DFT results

Sr₂Mn₂SnO₈ (#12) by r2SCAN+U -> formation energy from the elements -2.36 eV/atom
MgCrO4 (Cmcm), at 300 K by DFT-r2SCAN -> intragrain lattice thermal conductivity along a for a grain size of 100 nm 9.8 W m-1 K-1, grain-interior phonon thermal conductivity parallel to b at 100 nm grain size 5.9 W m-1 K-1, c-axis κph within one 100 nm crystallite 5.6 W m-1 K-1
benitoite-type BaSi₄O₉ by DFT-r2SCAN -> maximum longitudinal piezoelectric coefficient e33* 0.00 C/m2, largest longitudinal piezoelectric charge coefficient 0.0 pC/N, maximum shear piezoelectric charge constant 0.0 pC/N, magnitude of dh 0.0 pC/N, highest longitudinal piezoelectric coefficient g 0.4 mV m/N, largest electromechanical coupling k_t² 0.0 %
BiTi₈O₇ (#65) by DFT-r2SCAN -> V/N 12.4 Å³/atom
Ca₂Zr₃O₈ (#12) by DFT-r2SCAN -> theoretical minimum direct band gap 4.44 eV
Ca₂Sc₂Si₂O (#139), at 300 K by DFT-r2SCAN -> median mean free path Λ of thermal energy carriers 47 nm, median speed of heat-carrying phonons 4.0 km s⁻¹, median lifetime of the phonons responsible for heat conduction 9.5 ps
Ho₂CuB₄O₁₀ (#14), at 300 K by DFT-r2SCAN -> 50% quantile of the κL-weighted phonon frequency distribution 64 1/cm, 90% quantile of the κL-weighted phonon frequency distribution 289 1/cm
BaCa₆V₄O₁₇ (#166) by DFT-r2SCAN -> wavenumber of the highest-lying longitudinal polar phonon 947 1/cm
YNiPb (#62) by DFT-r2SCAN -> dω/dP of the highest-frequency phonon 4.1 cm-1/GPa, mode gamma of the highest-energy phonon 1.96, min. Grüneisen γ (modes ≥ 50 cm-1) 1.1, K 90 GPa
CaSiN2 (I-42d) by DFT-r2SCAN -> maximum longitudinal piezoelectric coefficient e33* 1.43 C/m2, largest longitudinal piezoelectric charge coefficient 11.4 pC/N, maximum shear piezoelectric charge constant 51.0 pC/N, magnitude of dh 0.0 pC/N, highest longitudinal piezoelectric coefficient g 73.2 mV m/N, largest electromechanical coupling k_t² 5.4 %
ordered CdTe₀.₅Se₀.₅ (#160) by r2SCAN+rVV10 and r2SCAN -> maximum longitudinal piezoelectric coefficient e33* 0.20 C/m2, largest longitudinal piezoelectric charge coefficient 4.2 pC/N, maximum shear piezoelectric charge constant 6.8 pC/N, magnitude of dh 0.7 pC/N, highest longitudinal piezoelectric coefficient g 45.3 mV m/N, largest electromechanical coupling k_t² 0.5 %
LiAlSi (F-43m) by DFT-r2SCAN -> electronic part of the relative permittivity (εel) 13.3, ionic contribution to the dielectric constant 3.35, index of refraction (n) 3.64, birefringence 0.000, reflectivity below the band gap 0.324, electronic polarizability 9.94 Å³ per formula unit
ordered SnSe₁.₅S₀.₅ (#2), n-type carriers by r2SCAN+SOC (remark: The undoped crystal's own electrons and holes change the coefficient by 10 μV/K or more up to 10¹⁸ per cm³ at 600 K and up to 10¹⁹ at 900 K, and the second set's often at heavier doping and lower temperature too. Those values hang on the gap, and on giving electrons and holes the same relaxation time. r2SCAN usually makes a gap too narrow. HSE06 gives these bands a gap of 1.06 eV) -> Seebeck coefficient (1e+18 cm⁻³ doping, 300 K) -467 μV/K, Seebeck coefficient (1e+19 cm⁻³ doping, 300 K) -273 μV/K, Seebeck coefficient (1e+20 cm⁻³ doping, 300 K) -107 μV/K, Seebeck coefficient (1e+21 cm⁻³ doping, 300 K) -22 μV/K
InGa₂AlO₆ (#15), p-type carriers by HSE06+SOC -> (PF/τ)_max (300 K) 18 ×10¹⁰ W/(m K² s), (PF/τ)_max (600 K) 28 ×10¹⁰ W/(m K² s), (PF/τ)_max (900 K) 31 ×10¹⁰ W/(m K² s)
YCoGe₂ (#63) by DFT-r2SCAN -> resistivity ρa at T = 300 K 18 μΩ-cm, resistivity ρb at T = 300 K 61 μΩ-cm, c-axis resistivity at 300 K 14 μΩ-cm
SrTaF₇ (#11), at 300 K by DFT-r2SCAN -> intragrain lattice thermal conductivity along a for a grain size of 100 nm 1.0 W m-1 K-1, grain-interior phonon thermal conductivity parallel to b at 100 nm grain size 1.0 W m-1 K-1, c-axis κph within one 100 nm crystallite 1.1 W m-1 K-1
monoclinic CaGa₂O₄ by DFT-r2SCAN -> theoretical band gap Eg 3.79 eV
V₂AlC (#160) by DFT-r2SCAN -> SC transition temperature (mu star = 0.10) 1.2 K, SC transition temperature (mu star = 0.16) 0.15 K
YBiSe3 (P21/m), electrons by HSE06+SOC -> Seebeck coefficient (1e+18 cm⁻³ doping, 300 K) -419 μV/K, Seebeck coefficient (1e+19 cm⁻³ doping, 300 K) -227 μV/K, Seebeck coefficient (1e+20 cm⁻³ doping, 300 K) -82 μV/K, Seebeck coefficient (1e+21 cm⁻³ doping, 300 K) -18 μV/K
HgCd4Te5 (R3m) by r2SCAN+rVV10 (remark: without LO-TO splitting) -> ω_max(Γ) 160 1/cm
β-CuI (#164) by r2SCAN+rVV10 and r2SCAN -> strongest infrared line wavenumber 86 1/cm, absolute infrared intensity of the most intense band 45.6 km/mol, infrared intensity sum 57.2 km/mol, wavenumber of the highest-lying longitudinal polar phonon 175 1/cm [observed: CuI (phase not stated): zone-centre LO phonon = 151 cm⁻¹ (40 K)]
Ba₅Ti₂N₆ (#2) by DFT-r2SCAN -> vibrational free energy F_vib at T = 50 K 49 meV/atom, vibrational free energy F_vib at T = 100 K 45 meV/atom, vibrational free energy F_vib at T = 200 K 28 meV/atom, vibrational free energy F_vib at T = 298 K 3 meV/atom, vibrational free energy F_vib at T = 600 K -115 meV/atom, vibrational free energy F_vib at T = 1000 K -328 meV/atom
LaMg₂AuSn (#107) by DFT-r2SCAN -> ħω_ph at 50% of cumulative ρ(77 K) 7.9 meV
ZnH₂C₄O₄ (#15), n-type carriers by r2SCAN+SOC -> (PF/τ)_max (300 K) 9.2 ×10¹⁰ W/(m K² s), (PF/τ)_max (600 K) 14 ×10¹⁰ W/(m K² s), (PF/τ)_max (900 K) 15 ×10¹⁰ W/(m K² s)
MnIn₃O₆ (#148) by r2SCAN+U and HSE06 -> strongest infrared line wavenumber 349 1/cm, absolute infrared intensity of the most intense band 1030 km/mol, infrared intensity sum 7246 km/mol, wavenumber of the highest-lying longitudinal polar phonon 663 1/cm
Ba₂Cu₂O₅ (#33), at 600 K by DFT-r2SCAN -> cubic-to-harmonic force ratio in percent at classical thermal displacements 25, percentage contribution of four-phonon processes to the scattering of heat-carrying phonons 13, tunnelling contribution as a percentage of thermal conductivity 31
Ba₂GdInSe₅ (#36) by r2SCAN+rVV10 -> vibrational free energy F_vib at T = 50 K 20 meV/atom, vibrational free energy F_vib at T = 100 K 14 meV/atom, vibrational free energy F_vib at T = 200 K -13 meV/atom, vibrational free energy F_vib at T = 298 K -52 meV/atom, vibrational free energy F_vib at T = 600 K -214 meV/atom, vibrational free energy F_vib at T = 1000 K -489 meV/atom
KCeGeSe₄ (#4) by r2SCAN+rVV10 -> V/N 29.1 Å³/atom
Ga₄Al₂O₉ (#165), at 300 K by DFT-r2SCAN -> phonon thermal conductivity along the a axis 11 W m-1 K-1, κL along b 11 W m-1 K-1, κL along c 15 W m-1 K-1
BaYAgTeSe₂ (#63), n-type carriers by r2SCAN+SOC -> (PF/τ)_max (300 K) 5.0 ×10¹⁰ W/(m K² s), (PF/τ)_max (600 K) 13 ×10¹⁰ W/(m K² s), (PF/τ)_max (900 K) 23 ×10¹⁰ W/(m K² s)
YCrW₂O₈ (#13) by r2SCAN+U -> one-dimensional rms displacement of Y atoms at 298 K 0.071 Å, one-dimensional rms displacement of Cr atoms at 298 K 0.065 Å, one-dimensional rms displacement of W atoms at 298 K 0.056 Å, one-dimensional rms displacement of O atoms at 298 K 0.078 Å
CdO (#156) by DFT-r2SCAN -> vibrational free energy F_vib at T = 50 K 46 meV/atom, vibrational free energy F_vib at T = 100 K 42 meV/atom, vibrational free energy F_vib at T = 200 K 25 meV/atom, vibrational free energy F_vib at T = 298 K -1 meV/atom, vibrational free energy F_vib at T = 600 K -121 meV/atom, vibrational free energy F_vib at T = 1000 K -337 meV/atom